First-principles data

a Σ13(510) grain boundary in molybdenum with sulfur occupying interstitial position 1 and oxygen occupying interstitial position 2 was studied in PET-MAD (a learned potential), where its E<sub>seg</sub> per defect equals -2.61 eV, its γ<sub>GB</sub> equals -1.62 J/m^2 and its excess volume V<sub>ex</sub> equals 0.688 Å.
a Σ3(111) twin boundary in Mo with C occupying interstitial position 1 was studied in r2SCAN, where its E<sub>seg</sub> per defect equals -2.16 eV, its excess volume V<sub>ex</sub> equals 0.450 Å and its GB resistance-area product (RA) equals 1.034 fΩ m².
Within PET-MAD (a learned potential), a Σ13(320) grain boundary in Cu with C in hole 1 and O in hole 3 and C for its tight atom, in a 2-fold cell is found to have an E<sub>seg</sub> per defect of -0.475 eV and an excess volume V<sub>ex</sub> of 0.693 Å.
the W Σ17(410) boundary (B in interstitial void no. 1) was studied in r2SCAN, where its E<sub>seg</sub> per defect equals -4.64 eV, its excess volume V<sub>ex</sub> equals 0.355 Å and its GB resistance-area product (RA) equals 0.9806 fΩ m².
a (11-23) grain boundary in ruthenium with oxygen occupying interstitial position 1 was studied in r2SCAN, where its E<sub>seg</sub> per defect equals -1.87 eV, its γ<sub>GB</sub> equals 0.784 J/m^2, its excess volume V<sub>ex</sub> equals 0.446 Å and its GB resistance-area product (RA) equals 0.663 fΩ m².
Within PET-MAD (a learned potential), a (11-21) grain boundary in Ru with a vacancy at the loose site in a 2-fold supercell is found to have an E<sub>seg</sub> per defect of -0.624 eV, a γ<sub>GB</sub> of 1.31 J/m^2 and an excess volume V<sub>ex</sub> of 0.244 Å.
Within r²SCAN (our DFT code, on a learned potential's structure, coarse mesh), a Σ11(113) grain boundary in Rh with C in hole 1 is found to have an E<sub>seg</sub> per defect of 0.0122 eV and a γ<sub>GB</sub> of 0.515 J/m^2.
Within r²SCAN (our DFT code, relaxing), a (20-23) GB in Ru with interstitial C at site 2 and S substituting for Ru at the compressed site is found to have an E<sub>seg</sub> per defect of -1.11 eV, an excess volume V<sub>ex</sub> of 0.740 Å and a GB resistance-area product (RA) of 0.944 fΩ m².
a (11-22) grain boundary in ruthenium with sulfur occupying interstitial position 1 was studied in LDA (VASP, on a learned potential's structure), where its E<sub>seg</sub> per defect equals -0.854 eV and its γ<sub>GB</sub> equals 0.3 J/m^2.
the Σ9(114) Mo GB co-doped with S and C at interstitial positions 1 and 2, respectively, and another S replacing the Mo atom with the small local volume was studied in PET-MAD (a learned potential), where its E<sub>seg</sub> per defect equals -1.84 eV and its excess volume V<sub>ex</sub> equals 1.82 Å.
Within LDA (VASP, on a learned potential's structure), a Σ5(310) grain boundary in copper with oxygen atoms occupying interstices 1 and 2 is found to have an E<sub>seg</sub> per defect of -1.27 eV and a γ<sub>GB</sub> of -1.01 J/m^2.
a (10-14) grain boundary in Ru with C in hole 1 was studied in r2SCAN, where its E<sub>seg</sub> per defect equals -1.66 eV, its γ<sub>GB</sub> equals 0.872 J/m^2, its excess volume V<sub>ex</sub> equals 0.385 Å and its GB resistance-area product (RA) equals 0.6754 fΩ m².
a 2-fold supercell of the Σ11(113) iridium grain boundary with hydrogen in interstices 1 and 2, phosphorus replacing the host atom at the spacious site and silicon replacing that at the tight site was studied in PET-MAD (a learned potential), where its E<sub>seg</sub> per defect equals -0.436 eV, its γ<sub>GB</sub> equals -0.685 J/m^2 and its excess volume V<sub>ex</sub> equals 1.45 Å.
Within PET-MAD (a learned potential), a Σ13(320) grain boundary in Mo with C in hole 1 and C in hole 3 and O for its tight atom is found to have an E<sub>seg</sub> per defect of -1.36 eV, a γ<sub>GB</sub> of -0.144 J/m^2 and an excess volume V<sub>ex</sub> of 0.695 Å.
Within PET-MAD (a learned potential), the Σ3 twist (110) molybdenum grain boundary with interstice 1 occupied by B and interstice 2 by N is found to have an E<sub>seg</sub> per defect of -1.14 eV, a γ<sub>GB</sub> of -1.08 J/m^2 and an excess volume V<sub>ex</sub> of 0.451 Å.
the H-decorated Σ11(113) Rh GB (interstitial positions 1 and 2 occupied) was studied in PET-MAD (a learned potential), where its E<sub>seg</sub> per defect equals -0.133 eV, its γ<sub>GB</sub> equals 0.0720 J/m^2 and its excess volume V<sub>ex</sub> equals 0.422 Å.
a Σ5(310) grain boundary in Cu with C in hole 1 and C in hole 3 and C for its roomy atom, in a 2-fold cell was studied in PET-MAD (a learned potential), where its E<sub>seg</sub> per defect equals -0.908 eV, its γ<sub>GB</sub> equals -0.131 J/m^2 and its excess volume V<sub>ex</sub> equals 0.877 Å.
the Cu Σ3(110) twist GB containing a monovacancy on the large-volume site was studied in PET-MAD (a learned potential), where its E<sub>seg</sub> per defect equals -0.0934 eV, its γ<sub>GB</sub> equals 1.41 J/m^2 and its excess volume V<sub>ex</sub> equals 0.479 Å.
Within PET-MAD (a learned potential), a Σ5(310) grain boundary in tungsten with chlorine segregated to interstitial site 2 is found to have an E<sub>seg</sub> per defect of -3.29 eV, a γ<sub>GB</sub> of -1.17 J/m^2 and an excess volume V<sub>ex</sub> of 1.40 Å.
Within PET-MAD (a learned potential), a Σ5 twist (100) grain boundary in Cu, second form, with S for its tight atom is found to have an E<sub>seg</sub> per defect of -0.599 eV, a γ<sub>GB</sub> of 0.755 J/m^2 and an excess volume V<sub>ex</sub> of 0.848 Å.
a (10-15) grain boundary in ruthenium where O occupies void 2, S replaces the host atom at the spacious site and C replaces the one at the compressed site was studied in r2SCAN, where its E<sub>seg</sub> per defect equals -1.29 eV, its γ<sub>GB</sub> equals 0.0461 J/m^2, its excess volume V<sub>ex</sub> equals 1.13 Å and its GB resistance-area product (RA) equals 0.9812 fΩ m².
Within PET-MAD (a learned potential), a Σ5(310) grain boundary in rhodium with sulfur segregated to interstitial site 1 is found to have an E<sub>seg</sub> per defect of -1.93 eV and an excess volume V<sub>ex</sub> of 0.728 Å.
the Ir Σ11(113) grain boundary with Cl substituted at the tight site in a 2-fold supercell was studied in PET-MAD (a learned potential), where its E<sub>seg</sub> per defect equals 0.0237 eV, its γ<sub>GB</sub> equals 0.466 J/m^2 and its excess volume V<sub>ex</sub> equals 0.848 Å.
a Σ27(115) grain boundary in Rh with F for its roomy atom and its tight atom taken out was studied in PET-MAD (a learned potential), where its E<sub>seg</sub> per defect equals -1.61 eV, its γ<sub>GB</sub> equals 0.147 J/m^2 and its excess volume V<sub>ex</sub> equals 1.01 Å.